Calculated properties

Ba2Rh (P-3m1) | SCAN+rVV10 | density of states within about 0.4 eV of the Fermi level 0.596 states/eV per atom
Sr2ZrAlO6 (Fm-3m), neutral strontium-on-zirconium antisite defect (Sr_Zr), 40-atom supercell | r²SCAN+SOC | density of states within about 0.4 eV of the Fermi level 0.633 states/eV per atom
Ti2TaZn6 (P6/mmm), neutral Ta-on-Zn antisite, 27-atom cell | HSE | density of states within about 0.4 eV of the Fermi level 0.461 states/eV per atom
Ti2Co3NiAl10 (Amm2) | r²SCAN | density of states within about 0.4 eV of the Fermi level 0.416 states/eV per atom | energy of mixing from TiNi2Al5 and TiCo2Al5 in the I4/mmm structure 0.594 meV/atom
TaW4Mo (P21/m), scandium incorporated on the tantalum sublattice (Sc_Ta), substitution level 1/4 | r²SCAN | density of states within about 0.4 eV of the Fermi level 0.435 states/eV per atom
Fe2TlS2 (I4/mmm), Mn substituting for Fe, 1 in 10 | MS0 | density of states within about 0.4 eV of the Fermi level 0.450 states/eV per atom
Cu3AsS4 (I-42m), magnesium incorporated on the arsenic sublattice (Mg_As), substitution level 1/4 | WC | density of states within about 0.4 eV of the Fermi level 0.444 states/eV per atom
Pt5Pd2Zn (I4/mmm), iridium incorporated on the platinum sublattice (Ir_Pt) (next to 8 Pt and 4 Zn), substitution level 1/25 | r²SCAN+SOC | density of states within about 0.4 eV of the Fermi level 0.896 states/eV per atom